Formula & Symmetry & Case & Theory & Remark & Highest-frequency Γ mode without LO–TO splitting [cm^-1] \\
\hline
CaTlSn4 & Immm & - & PET-OMat-S (machine-learned potential) & doubtful: it relaxed to a cell whose proportions differ from the given one's by over 8%; without LO-TO splitting & 146 \\
CdH$_{12}$TeO$_9$ & R3 & - & GGA-PBEsol & without LO-TO splitting & 3100 \\
ordered Cd$_{0.875}$Zn$_{0.125}$S$_{0.875}$Se$_{0.125}$ & R3m & - & SevenNet-l3i5 (machine-learned potential) & without LO-TO splitting & 290 \\
FeRhPtAu$_5$ & Pmm2 & - & GGA-PBEsol & without LO-TO splitting & 193 \\
MgIr$_2$Si$_2$ & Pmmn & - & PET-MAD-S 1.6 (machine-learned potential) & without LO-TO splitting & 375 \\
Sc$_4$Pd$_3$ & R-3m & - & HSE & without LO-TO splitting & 250 \\
PoCl$_2$ & P4/mmm & input structure in space group P4/mmm & PET-MAD-S 1.6 (machine-learned potential) & without LO-TO splitting & 175 \\
CaSnI$_4$ & C2/m & - & rev-vdW-DF2 & without LO-TO splitting & 189 \\
C$_4$H$_{12}$Br$_4$FeAs & F-43m & - & SevenNet-l3i5+D3(BJ) (machine-learned potential) & without LO-TO splitting & 3067 \\
Mg2HfZrN4 & P2/m & - & PET-OMAD-S+D3(BJ) (machine-learned potential) & without LO-TO splitting & 666 \\
SrTiIrAl & F-43m & - & vdW-DF-cx & without LO-TO splitting & 282 \\
Be$_4$FeSn & F-43m & - & GGA-PBEsol & without LO-TO splitting & 747 \\
Lu$_2$ZnSi & P4/mmm & - & r²SCAN & without LO-TO splitting & 237 \\
FrAg$_2$CuS$_2$ & C2/m & - & GAM & without LO-TO splitting & 368 \\
ordered Zn$_{0.2}$Hg$_{0.8}$Se$_{0.2}$Te$_{0.8}$ & Imm2 & - & PET-OMAD-S (machine-learned potential) & without LO-TO splitting & 177 \\
C$_{28}$H$_{12}$F$_4$N$_4$O$_2$S$_2$ & P-1 & pressure: 3 GPa & PET-MAD-S 1.6+D3(BJ) (machine-learned potential) & without LO-TO splitting & 3227 \\
AuS$_2$Br & C222$_1$ & - & DFT-LDA & doubtful: it relaxed to a cell whose proportions differ from the given one's by over 8%; without LO-TO splitting & 622 \\
AgCu3In & P-1 & - & PET-OMat-S (machine-learned potential) & without LO-TO splitting & 263 \\
CaSmPd$_2$As$_2$ & P-3m1 & - & PET-OMat-S (machine-learned potential) & without LO-TO splitting & 222 \\
ZrCrAl$_6$ & P4/mmm & - & r²SCAN & doubtful; without LO-TO splitting & 363 \\
NbMo3 & Immm & - & PET-OMat-S (machine-learned potential) & without LO-TO splitting & 263 \\
lithium molybdate & Fd-3m & - & SevenNet-l3i5 (machine-learned potential) & without LO-TO splitting & 853 \\
tin selenide & - & ultrathin sheet, in-plane strain: +1.5%, biaxial & r²SCAN & doubtful: it relaxed to a cell whose proportions differ from the given one's by over 8%; without LO-TO splitting & 209 \\
MoV$_3$O$_8$ & P2/m & - & PET-OMat-S (machine-learned potential) & doubtful: it relaxed to a cell whose proportions differ from the given one's by over 8%; without LO-TO splitting & 741 \\
TiPtGe & P4/nmm & - & PET-OMAD-S (machine-learned potential) & without LO-TO splitting & 305 \\
As$_3$Te$_2$S$_2$ & C2/m & - & PET-MAD-S 1.6 (machine-learned potential) & without LO-TO splitting & 317 \\
Sr2Pd4As3Sb & P-4m2 & - & PET-MAD-S 1.6 (machine-learned potential) & without LO-TO splitting & 207 \\
Ni$_4$BGe & P4/mmm & - & optB88-vdW & without LO-TO splitting & 488 \\
C$_8$H$_8$Br$_4$ & P2$_1$/c & pressure: 2 GPa & r²SCAN+D3(BJ) & without LO-TO splitting & 3135 \\
FeNbF$_6$ & Fm-3m & - & rVV10 & without LO-TO splitting & 538 \\
Ru$_5$Mo$_3$ & P4/mmm & - & GGA-PBEsol & without LO-TO splitting & 249 \\
Pt$_3$Ni$_2$GeSi$_4$ & Amm2 & - & SevenNet-0 (machine-learned potential) & doubtful: it relaxed to a cell whose proportions differ from the given one's by over 8%; without LO-TO splitting & 431 \\